According to r2SCAN+rVV10, an isolated slab with 4 metal-atom layers built from bulk Fm-3m HfO2 in the (111) orientation (pristine surface, fixed symmetry) (remark: not checked against measurements; keeps its phase only while its symmetry is held) has a mean d(M–O_3c) at the surface of 2.20 Å, a mean Bader charge q_B of μ_3-O at the surface of -1.35 e, a mean d(M–O_4c) at the surface of 2.17 Å and a mean Bader charge q_B of μ_4-O at the surface of -1.35 e.